DFT results

HgCd4Se4Te (space group Imm2) by PBEsol (remark: doubtful: the gap is so narrow that the bands may be crossed or inverted) => computed lowest direct bandgap 0.080 eV
CaS2 (space group I4/mcm), on the lattice of SrS2 by r²SCAN => computed lowest direct bandgap 2.370 eV
C2F6S (space group P2_1/m), at 1 GPa by DD-r²SCANH => computed lowest direct bandgap 9.744 eV
BaMg2N2 (space group P-3m1) by r²SCAN0 => computed lowest direct bandgap 3.223 eV
SrCa2N2 (space group P-3m1) by r²SCAN => computed lowest direct bandgap 2.227 eV
Sb4Se4BrCl3 (space group P3m1), -3.6% uniaxial strain along [1-100] by r²SCAN0 => computed lowest direct bandgap 2.313 eV
Ge2STe (space group Cm), +1.5% biaxial strain in the (100) plane, other dimensions held by SCAN => computed lowest direct bandgap 0.550 eV
BaHfP2O8 (space group P-3m1) by HSE06 => computed lowest direct bandgap 6.330 eV
VOCl2Br (space group C2/m) by r²SCAN => computed lowest direct bandgap 1.282 eV
Li2PtH6 (space group Fm-3m) by HSE06 => computed lowest direct bandgap 5.630 eV
BeZnGe2As4 (space group I-4), +1% uniaxial strain along [110] by PBEsol+D3 => computed lowest direct bandgap 0.661 eV
Ba3SrTa2O9 (space group P-3m1) by MN15 => computed lowest direct bandgap 6.770 eV
NaLiO (space group F-43m) by LDA => computed lowest direct bandgap 3.323 eV
magnesite (MgCO3) (space group R-3c) by DD-r²SCANH => computed lowest direct bandgap 9.908 eV
HfSi3C4 (space group P-4m2) by GLLB-SC => computed lowest direct bandgap 1.805 eV
HgB2C8N8 (space group P-3m1) by PBEsol0 => computed lowest direct bandgap 7.187 eV
GaAlB2N4 (space group Pm) by DD-RSH-CAM => computed lowest direct bandgap 6.131 eV
SnPb2SSe2 (space group P-3m1) by MS1 => computed lowest direct bandgap 0.190 eV
MgTlBiCl6 (space group P312), -1.2% biaxial strain in the (11-20) plane by HSE06 => computed lowest direct bandgap 4.559 eV, strain energy per atom 0.596 meV per atom, average in-plane stress (tensile positive) -0.252 GPa
In2AlGaAs2Sb2 (space group Pm) by QSGW => computed lowest direct bandgap 0.775 eV
Ba5Bi2OTe (space group P4/mmm) by SCAN0 => computed lowest direct bandgap 1.748 eV
GaAl4P2As3 (space group I-4m2) by HISS => computed lowest direct bandgap 2.575 eV
Ge2N2O (space group I4/mmm) by HSE06 (remark: doubtful) => computed lowest direct bandgap 1.738 eV
NaPt2S3 (space group R-3m), on the lattice of NaPt2Se3 by evGW0@r²SCAN => computed lowest direct bandgap 2.079 eV